Simulation summary

harmonic transition-state theory on RPBE//rev-vdW-DF2 gives the reaction TiI4* + Al* → TiI3* + AlI* on Al-terminated Al3Ti(110) a base-10 logarithm of the per-site forward rate constant in s⁻¹ at 200 °C and unit coverages of 9.7, a base-10 logarithm of the per-site forward rate constant in s⁻¹ at 300 °C and unit coverages of 10.3, a base-10 logarithm of the per-site forward rate constant in s⁻¹ at 400 °C and unit coverages of 10.7 and a log10 of the backward rate constant in site⁻¹ s⁻¹ at 300 °C and unit coverages of 6.1.
ωB97M-V//PBE0-D3(BJ) predicts that the gas-phase reaction Rh(EtCp)(cod) → RhH(cod) + cyclo[C(CHCH3)CHCHCHCH] (cod: 1,5-cyclooctadiene) (remark: this method missed its lab check on main-group barriers) has a ΔH‡ at 298 K for one step of 354.7 kJ mol⁻¹.
RPBE ΔSCF on r2SCAN+rVV10 geometries gives a surface Ru atom (bonded to O and 9 Ru, and to In of the adsorbate; 1.2 Å below the adsorbate-free surface's top heavy atom; one of 3 alike) beside reacted InMe3 (split into CH3In (on Ru) and 2 × CH3 (on Ru)) on Ru(0001), with a quarter layer of O in hcp hollows (2×2) (coverage 0.99 per nm²) (remark: its lab check passed, but had no case like this; other products may be lower) a Ru 3d5/2 BE (vs. E_F, one-point calibration to experiment) of 279.89 eV and a Ru 3d5/2 binding energy shift relative to the substrate peak of -0.11 eV.
ωB97M-V//ωB97X-D3(BJ) gives gaseous GeMe3(CH2tBu) (name: trimethyl(neopentyl)germane) a positive-ion energy change on relaxing from the neutral's geometry of -0.97 eV.
ωB97M-V//ωB97X-D3(BJ) gives the gas-phase dissociation SnH2(OMe)⁻ → SnH2⁻ + OCH3 (remark: not checked against measurements) a ΔE of dissociation at 0 K of 3.17 eV.
r2SCAN+rVV10 predicts that the reaction HfCp(OMe)3 → C8H13HfO3* + H* (by C-H scission; HfCp(OMe)3 = (cyclopentadienyl)trimethoxohafnium) at a full inhibitor layer of (dimethylamino)trimethylsilane (bound by SiMe3(NMe2) → SiC5H14N* + ½ H2; 2.0 per nm²), less one molecule per cell, on bare W(110) (1.48 nm² cell) has a reacting C-H distance at the transition state of 1.34 Å, a reacting H-W distance at the transition state of 1.89 Å and a reacting C-W distance at the transition state of 2.30 Å.
detailed balance with unit sticking on optB88-vdW//rev-vdW-DF2 predicts that the AlFI2 adsorbate on the Al/Rh-terminated RhAl(110) facet (remark: the same calculation in rev-vdW-DF2 missed its lab check on binding energies; a bond is so stretched that an adsorbate may be little more than its pieces; some starts fell apart, so it may be short-lived) has a log10(k_d/s⁻¹) for desorption at 200 °C of -14.2, a log10(k_d/s⁻¹) for desorption at 300 °C of -8.8 and a log10(k_d/s⁻¹) for desorption at 400 °C of -5.1.
r²SCAN gives an H atom (neighbours Ga at 1.62 Å (which has 3 O), Zn at 1.93 Å (3 O); nearest O at 2.77 and 2.92 Å) at an O vacancy holding one H (charge 0; as H on metal; the missing O was bonded to 2 Ga and 1 Zn; nearest metals Zn at 1.8 Å, Ga at 1.9 Å, Ga at 2.1 Å, Zn at 3.4 Å and Ga at 3.5 Å) in amorphous Ga-Zn oxide (Ga:Zn = 1:1) (remark: not checked against measurements; a learned potential made the glass; this form is never the stable one in HSE06) an isotropic hyperfine coupling a_iso(¹H) of 69.4 MHz, a weakest principal hyperfine coupling to the hydrogen-1 nucleus of 61.6 MHz, a ¹H A-tensor principal value (middle by absolute value) of 63.7 MHz and a ¹H hyperfine coupling tensor principal component (largest in magnitude) of 82.9 MHz.
rev-vdW-DF2 gives gaseous Sn(C5H8NS2)(Me)2Cl (C5H8NS2 has SMILES S=C([S-])N1CCCC1) (from the crystal with space group P-1, 2 formula units per primitive cell) an electric dipole moment of 7.16 D, a lowest harmonic vibrational wavenumber of 27 cm⁻¹, a mean distance between bonded tin and chlorine atoms of 2.443 Å, a mean distance between bonded tin and sulfur atoms of 2.666 Å and a mean distance between bonded tin and carbon atoms of 2.151 Å.
r2SCAN+rVV10 predicts that the reaction P-O + NH3 → P-NH2 + H-O of one molecule with one P-O bond in BPSG oxide with atomic ratios B/Si = 3/14 and P/Si = 2/14 (simulation cell Si28B6P4O75) (one site selected for low TS energy, d(P–O) = 1.56 Å, ∠P–O–B = 110°, attacked P with 4 O neighbors, leaving O with 1 B and 1 P) (remark: this method missed its lab check on reaction energies; the glass is a bond-switching model; other bonds change too; includes a lasting rearrangement of the glass) has a change in Gibbs free energy on reaction at 1 bar per gaseous species and 25 °C of 0.40 eV, a change in Gibbs free energy on reaction at 1 bar per gaseous species and 400 °C of 1.01 eV and a change in Gibbs free energy on reaction at 1 bar per gaseous species and 900 °C of 1.76 eV.
r2SCAN+rVV10 gives the ligand transfer F* + BBr3 → Br* + BFBr2, which hands Br to the added Al atom (originally bonded to 5 F) on α-AlF3(01-12) + 1 AlF3 (surface unit cell of 1.92 nm²) (remark: not checked against measurements) an adsorption energy of the reactant in the initial state, negative when bound of -0.74 eV, a reaction energy from the separated reactants to the separated products of -0.34 eV, an energy of the adsorbed products relative to the separated reactants, before desorption of -1.10 eV and a desorption energy (E_des) of the gas-phase product of 0.76 eV.
r2SCAN+rVV10 predicts that acetic acid (CH3COOH) on pristine In0.5Ga0.5As(110) (undissociated, 0.69 molecules/nm²) (remark: this method missed its lab check; the alloy is an ordered stand-in) has an adsorption energy, defined as E(adsorbate/surface) − E(surface) − E(free adsorbate) of -1.06 eV.
harmonic transition-state theory on r2SCAN+rVV10//rev-vdW-DF2 gives the dissociation of SiBr2Cl* into SiBr2* and Cl* on Si-terminated hexagonal MoSi2(10-11) (remark: the same calculation in rev-vdW-DF2 missed its lab check on barriers; the surface itself rearranges) a log10(k_1/s⁻¹), forward step, T = 200 °C of 8.5, a log10(k_1/s⁻¹), forward step, T = 300 °C of 9.3, a log10(k_1/s⁻¹), forward step, T = 400 °C of 9.8 and a log10 of the backward rate constant in site⁻¹ s⁻¹ at 300 °C and unit coverages of 1.7.
r²SCAN gives an O atom (bonded to 2 Ga and 1 Zn; 3.31 Å from the defect) at interstitial H (charge -1; as a hydroxyl; nearest metals Ga at 2.4 Å, Zn at 2.4 Å, Ga at 2.7 Å, Ga at 2.9 Å and Ga at 2.9 Å) in amorphous Ga-Zn oxide (Ga:Zn = 2:1) (remark: not checked against measurements; a learned potential made the glass; metals trap two of the electrons, and in HSE06 such forms are almost never as stable as charge +1; includes a lasting rearrangement of the glass; without the cell's charged background, about 0.2 eV higher per unit of positive charge; with the core hole its sign may differ) an O 1s binding energy shift in the initial-state approximation, relative to the O mean in the pristine film of 0.46 eV and an initial-state ΔBE(O 1s) vs. the same atom without the defect of 0.15 eV.
rev-vdW-DF2 predicts that Si3H8 adsorbed on a NiSi(111) surface terminated by nickel and silicon and already carrying 1.9 cyclopentadienyl ligands per square nanometer (1.54 nm² surface supercell) (remark: this method missed its lab check on clean surfaces) has an energy of adsorption (negative = exothermic) of -0.59 eV.
HSE predicts that wurtzite-type Al0.67Sc0.33N containing 2.08 at.% substitutional phosphorus on an anion basis (zero pressure, one Al32Sc16PN47 SQS, single-domain state) (remark: not checked against measurements) has an elastic constant C11 of 309 GPa, an elastic constant C12 of 149 GPa, an elastic constant C13 of 128 GPa, an elastic constant C33 of 212 GPa and an elastic constant C44 of 102 GPa.
r2SCAN+rVV10 predicts that a monolayer of SnTe isostructural with SnS (at -1% biaxial strain, in a form with the polar displacement turned along the zigzag axis, on the polar form's lattice) (remark: not checked against measurements) has a ΔE vs. the polar structure of 5.53 meV per 4-atom cell.
rev-vdW-DF2 predicts that CH3CH2CH2C(ads) on Si-terminated TiSi2(111), C54 phase has an adsorbate net charge from Bader charge analysis of -1.72 e, a ΔΦ_ads at an area of 1.36 nm² per adsorbate of -0.22 eV and a highest adsorbate normal-mode frequency (harmonic approximation) of 3010 cm⁻¹.
ωB97X-D3(BJ) predicts that gaseous SnCl(OH)⁻ (doublet, anion of: chloro(hydroxo)tin) has a Hirshfeld charge q(Sn) of -0.17 e, a Hirshfeld charge q(Cl) of -0.45 e, a Hirshfeld charge of the hydroxo ligand of -0.37 e, a Hirshfeld spin population ρ_spin(Sn) of 0.89, a Hirshfeld spin population ρ_spin(Cl) of 0.05 and a Hirshfeld N_α − N_β for the hydroxo ligand of 0.07.
LAK with a full core hole on r2SCAN geometries predicts that a hydroxyl's O at interstitial H (charge +1) in low-density a-InGaZnO4 (ρ = 5.24 g/cm³) (remark: such values missed their lab check; a learned potential made the glass; some sites aren't minima in HSE06; some sites include a lasting rearrangement of the glass) has a shift of the O K-edge absorption threshold with respect to the same atom in the absence of the defect, maximum across 16 sites of 2.60 eV, an O K-edge onset shift std. dev. (1σ, 16 sites) of 0.34 eV, a site-averaged O K-edge onset shift ΔE_onset for O bonded to 1 Ga and 1 Zn (3 sites, relative to the same atom in the defect-free cell) of 1.73 eV, a site-averaged O K-edge onset shift ΔE_onset for O bonded to 2 In and 1 Zn (3 sites, relative to the same atom in the defect-free cell) of 2.27 eV, a site-averaged O K-edge onset shift ΔE_onset for O bonded to 1 In and 1 Ga (3 sites, relative to the same atom in the defect-free cell) of 2.02 eV and a site-averaged O K-edge onset shift ΔE_onset for O bonded to 1 In and 2 Zn (3 sites, relative to the same atom in the defect-free cell) of 2.16 eV.
r2SCAN+rVV10 predicts that Ir_5/m-HfO2(-111) (clean surface) (putative global minimum, unreacted with the surface) (remark: this method missed its lab check) has a formation energy per atom relative to the bulk metal of 2.49 eV and a mean adsorption energy per atom relative to free atoms (positive = exothermic) of 5.08 eV.
PBEsol (partly with r2SCAN force constants) + T-matrix and Boltzmann transport predicts that an Y(Si) center in Si (charge state -1, off-center Y, free-carrier scattering neglected) (remark: the same calculation in r2SCAN missed its lab check on dopants that give free carriers; rough, as it's largely extrapolated to long waves; from a small supercell, whose images affect the defect strongly; rough, as it relaxed to another structure than r2SCAN's; that move may be an artifact of one k-point; rough, as its distortion may be an artifact of one k-point) has a κ_L at 300 K with 1 × 10²¹ defects/cm³ of 12.6 W/(m·K).
B2GP-PLYP-D3(BJ)//ωB97X-D3(BJ) predicts that the gas-phase dissociative electron attachment e⁻ + LuOCl → LuCl + O⁻ (remark: not checked against measurements) has a thermochemical threshold at 0 K of 4.12 eV.
r2SCAN+rVV10 gives a top Zn atom (originally bonded to 5 F) on (110) facet of ZnF2 (surface unit cell of 1.65 nm²) a Bader atomic charge of Zn of 1.52 e and a length of the shortest bond between Zn and a surface atom of 1.96 Å.
HSE06 + one-dimensional multiphonon theory predicts that a Si(i) center in 4H-SiC (N↑ − N↓ equivalent to 1 μB at q = +1 and 0 μB at q = 0) (remark: a lower state was found; one charge is never the lowest (negative U); from an extrapolated curve; other routes probably dominate; such values missed their lab check badly, and real capture can be far faster) has a direct MPE hole capture cross section at 300 K (initial charge 0) of 3.6e-23 cm², a direct MPE hole capture cross section at 150 K (initial charge 0) of 2.4e-23 cm², a direct MPE hole capture cross section at 450 K (initial charge 0) of 9.9e-23 cm², a direct multiphonon hole capture coefficient at 300 K for the defect in charge state 0 of 3.3e-16 cm³/s and an apparent activation energy E_σ for hole capture at charge 0, from the cross-section near 300 K of 0.04 eV.
r²SCAN predicts that tetragonal NbAl3 (I4/mmm, #139) (D0₂₂ phase) has an a-axis lattice constant of 3.832 Å and a c-axis length of 8.572 Å.
PW6B95-D3(BJ)//ωB97X-D3(BJ) gives the gas-phase reaction NH3 + Si(CH3)(OSiH3)3 → CH4 + Si(NH2)(OSiH3)3 (second reactant: a molecular model of a methyl; surface modeled: a low-k organosilicate) (remark: not checked against measurements) an enthalpy of activation at 298 K (singlet pathway, from separated reactants) of 203.6 kJ mol⁻¹.
r²SCAN predicts that near-interfacial V_O defect with one F atom added, a-SiO2 on a-InGaZnO4, model #2 (3.4 Å from interface 2 on the amorphous InGaZnO4 side) (remark: one site in one model; shallow levels aren't counted) has a thermodynamically stable charge state for all Fermi levels in the gap of amorphous InGaZnO4 of 1 e.
HSE06-D3(BJ)//r2SCAN+rVV10 predicts that the reaction O-H* + MoF6 → O-MoF5* + HF on β-Si3N4(0001) with 6.0 OH/nm² and 6.0 NH/nm² (1.50 nm² surface unit cell) (remark: r2SCAN+rVV10 missed its lab check on barriers; includes a surface proton's move; the slab has a lower form) has a transition-state energy relative to the adsorbed state of 1.13 eV.
r2SCAN with HSE06 band edges predicts that a Mo(Ti) center in rhombohedral Pb2ZrTiO6 (R3m, #160) (under the most favourable growth conditions for the dopant, Δμ_Mo = -1.9 eV and Δμ_Ti = -5.26 eV relative to the elemental phases) (remark: the defect may not keep this charge in a larger cell; not checked against measurements) has an energy of formation for net charge -4 with the electron chemical potential at the VBM of 16.36 eV.
ωB97M-V//ωB97X-D3(BJ) gives the gas-phase dissociative electron attachment e⁻ + SiF3(dmae) → SiF3⁻ + dmae (dmae: 2-dimethylaminoethoxo) (remark: not checked against measurements) a thermochemical threshold at 0 K of 3.10 eV.
optB88-vdW//r2SCAN+rVV10 gives the reaction [O]* + MoO2Cl2 → Cl* + [O]MoO2Cl* at a full inhibitor layer of CF3COOH (bound by CF3COOH → C2OF3* + O* + ½ H2; 3.9 per nm²) on clean (110) facet of Mo (1.54 nm² surface unit cell) (remark: not checked against measurements) a reaction energy before product desorption, relative to the separated reactants of -0.50 eV and a reaction energy from the separated reactants to the separated products of 3.49 eV.